Calculated properties

| formula | space group | method | remark | result |
|---|---|---|---|---|
| Ba3NiGe5O14 | P321 | DFT (r2SCAN) | - | maximum atom-resolved spin moment 1.700 Bohr magnetons |
| ZrSi₃Ge₄ | P3m1 | DFT (PBE) | doubtful: the gap is so narrow that the bands may be crossed or inverted | calculated E_g^dir 0.458 eV |